Simulation summary

1. gaseous IF4, name: iodine tetrafluoride: G0W0@ωB97X-D3(BJ)//ωB97X-D3(BJ) (remark: not checked against measurements) EB of occupied level 13 (numbered from the HOMO, degenerate levels grouped) 25.5 eV, EB of occupied level 14 (numbered from the HOMO, degenerate levels grouped) 36.7 eV, EB of occupied level 15 (numbered from the HOMO, degenerate levels grouped) 37.3 eV, EB of occupied level 16 (numbered from the HOMO, degenerate levels grouped) 37.9 eV
2. gaseous Ta(OMe)4, name: tetramethoxotantalum: G0W0@ωB97X-D3(BJ)//ωB97X-D3(BJ) (remark: not checked against measurements) EB of occupied level 13 (numbered from the HOMO, degenerate levels grouped) 21.9 eV, EB of occupied level 14 (numbered from the HOMO, degenerate levels grouped) 30.1 eV, EB of occupied level 15 (numbered from the HOMO, degenerate levels grouped) 30.5 eV